{"formula": "amorphous-phase InGaZnO4", "case": "O atom (bonded to 1 In, 1 Ga and 2 Zn at 1.85 to 2.22 Å), defect-free, melt-quenched sample 6", "xc": "LAK on r2SCAN geometries", "remark": "such values missed their lab check; a learned potential made the glass", "quadrupole coupling C_Q of ¹⁷O [MHz]": 2.57}